DFT results

formula  case  theory  remark  initial-state O 1s binding-energy shift (relative to its element's mean in the defect-free film) [eV]  initial-state O 1s binding-energy shift (relative to the same atom without the defect) [eV]
am-InGaZnO4  O atom (bonded to 1 In, 2 Ga and 1 Zn; 2.98 Å from the defect) at interstitial H (charge -1; as H on metal; nearest metals Ga at 1.8 Å, In at 2.0 Å, Ga at 2.9 Å, In at 2.9 Å and In at 3.0 Å)  r2SCAN  not checked against measurements; a learned potential made the glass; usually not the lowest form at this charge; without the cell's charged background, about 0.2 eV higher per unit of positive charge; with the core hole its sign may differ  0.43  0.10